First-principles data

## tetragonal Ba3AlO4F in I4/mcm
DFT-r2SCAN results
lowest zone-center optical phonon frequency (negative if imaginary): 35.62 1/cm

## MgYPdAg in F-43m
SevenNet-l3i5 (machine-learned potential) results
lowest zone-center optical phonon frequency (negative if imaginary): 59.96 1/cm

## tetragonal BeHgGeSe4 in I-4
DFT-r2SCAN results
lowest zone-center optical phonon frequency (negative if imaginary): 50.99 1/cm

## orthorhombic Cd2Zn2S3Se in Pmm2
Stillinger-Weber (force field) results
lowest zone-center optical phonon frequency (negative if imaginary): 69.90 1/cm

## orthorhombic Sr3Ga2SnPb in Imm2
DFT-HSE06 results
lowest zone-center optical phonon frequency (negative if imaginary): 35.39 1/cm

## orthorhombic YPd in Cmcm, +1.2% axial strain in the [010] direction
HSE03 results
lowest zone-center optical phonon frequency (negative if imaginary): 89.97 1/cm

## Heusler TiCo2Al, (001) biaxial strain, ε = +1.2%
SevenNet-0 (machine-learned potential) results
lowest zone-center optical phonon frequency (negative if imaginary): 111.4 1/cm

## orthorhombic WInO4 in Cmmm, (001) biaxial strain, ε = +1%
DFT-HSE06 results
lowest zone-center optical phonon frequency (negative if imaginary): 101.6 1/cm

## rhombohedral CdSe in R3m, -3% axial strain in the [1-100] direction
DFT-HSE06 results
lowest zone-center optical phonon frequency (negative if imaginary): 24.77 1/cm

## rhombohedral InGa4As2Sb3 in R3m, under uniaxial strain of +1.5% in the [0001] direction, other dimensions fixed
DFT-r2SCAN results
lowest zone-center optical phonon frequency (negative if imaginary): 34.73 1/cm

## rhombohedral ordered In0.6Al0.4As in R3m, P = 1 GPa
DFT-r2SCAN results
lowest zone-center optical phonon frequency (negative if imaginary): 34.82 1/cm

## orthorhombic TiPd martensite, +2.25% shear deformation between [001] and [100]
DFT-PBEsol results
lowest zone-center optical phonon frequency (negative if imaginary): 78.30 1/cm

## orthorhombic CaCu2 in Imma, with the lattice vectors of CaAu2
DFT-HSE06 results
lowest zone-center optical phonon frequency (negative if imaginary): -28.63 1/cm

## LaYCo in Immm
PET-OMat-S (machine-learned potential) results
lowest zone-center optical phonon frequency (negative if imaginary): 38.46 1/cm

## rhombohedral CdHg4S2Se3 in R3m
DFT-r2SCAN results
lowest zone-center optical phonon frequency (negative if imaginary): 16.26 1/cm

## trigonal AsP in P-3m1, P = 4 GPa
r2SCAN+D3(BJ) results
lowest zone-center optical phonon frequency (negative if imaginary): 59.27 1/cm

## tetragonal Ca2MgF6 in I4/mmm
PET-MAD-S 1.6 (machine-learned potential) results
lowest zone-center optical phonon frequency (negative if imaginary): -54.74 1/cm

## K5AuO2Se in P4/mmm, on the lattice of K5AuO2Te
MACE-MPA-0+D3(BJ) (machine-learned potential) results
lowest zone-center optical phonon frequency (negative if imaginary): 59.19 1/cm

## monoclinic K2SnHfSe4 in P2/m, +3.38% shear deformation between [100] and [010]
SOGGA results
lowest zone-center optical phonon frequency (negative if imaginary): 54.87 1/cm

## Cu3Ag in P-6m2
EAM (force field) results
lowest zone-center optical phonon frequency (negative if imaginary): 50.86 1/cm

## rhombohedral Zr2CrFe3 in R-3m
PET-OMat-S (machine-learned potential) results
remark: not the ground state
lowest zone-center optical phonon frequency (negative if imaginary): 136.5 1/cm

## cubic ordered Mg0.5Cd0.5Cu in Fm-3m
MACE-MPA-0 (machine-learned potential) results
lowest zone-center optical phonon frequency (negative if imaginary): 107.5 1/cm

## trigonal CdMg3SeTe3 in P3m1
PET-MAD-S 1.6 (machine-learned potential) results
lowest zone-center optical phonon frequency (negative if imaginary): 22.19 1/cm

## tetragonal LiCu2N2 in I4/mmm
DFT-PBEsol results
lowest zone-center optical phonon frequency (negative if imaginary): -31.00 1/cm